Calculated properties

[DFT (LDA)] MoCs2OCl5 [I4mm, no. 107]: largest spin moment on one atom = 0.791 μB
[LDA+U] FeRb2F5 [P4/mmm, no. 123] (remark: not the ground state): largest spin moment on one atom = 4.216 μB; vs experiment: FeRb2F5 (Pnma): ordered moment 3.4 μB (for Fe, extrapolated to low temperature, non-collinear, neutron diffraction)
[r²SCAN+rVV10] MnCaF6 [C2/m, no. 12], (010) face, 11.4 Å film (remark: doubtful: the result may have an error that comes from the set-up or the analysis): largest spin moment on one atom = 2.545 μB
[DFT (r2SCAN)] RuLaSbO6 [P312, no. 149]: largest spin moment on one atom = 1.307 μB
[optPBE-vdW] Cs2InCrCl6 [Fm-3m] (remark: not the ground state): largest spin moment on one atom = 2.871 μB
[r²SCAN+rVV10] CsMnBr3 (cesium manganese tribromide) [P63/mmc, no. 194], (10-10) face, 13.1 Å film (remark: not the ground state): largest spin moment on one atom = 4.601 μB
[r²SCAN+D3(BJ)] Mg2TiO4 (dimagnesium titanate) [Pbam, no. 55], titanium-site niobium, 1 in 4: largest spin moment on one atom = 0.336 μB
[HSEsol] Mg5VO6 [C2/m], (010) surface, 4.5 Å film: largest spin moment on one atom = 1.814 μB
[DFT (r2SCAN)] Sr4IrO6 [R-3c]: largest spin moment on one atom = 0.517 μB
[DFT (r2SCAN)] inverse trirutile Cr2WO6 [P42/mnm], (100) surface, 4.6 Å film (remark: not the ground state): largest spin moment on one atom = 2.423 μB
[HISS] Ni2PdPtFe2 [P4/mmm, no. 123], (110) face, 11.1 Å film (remark: doubtful: the cells may be in different spin or electronic states, so their differences needn't come from the stated change): largest spin moment on one atom = 3.437 μB
[DFT (LDA)] CrNaSe2 [P-3m1, no. 164]: largest spin moment on one atom = 3.358 μB; vs experiment: CrNaSe2 (R-3m): ordered moment 2.3 μB (for Cr, neutron diffraction)